First-principles data

compound, space group, theory, crystallographic density Dx [g cm⁻³], atomization energy per atom [eV per atom]
Co1 Cu1 F6, No. 148, r²SCAN, 4.31, 3.65